Within DFT (PBE), GaAl2NAs2 (space group P3m1) is found to have a length of lattice vector a of 3.747 Å, a lattice constant c of 9.374 Å, a mass per unit volume of 4.188 g/cm3 and an average nearest-neighbor distance of 2.221 Å.
Within rev-vdW-DF2, ScBN2 (space group Pmma, orthorhombic) is found to have a volume of 10.0 Å³/atom.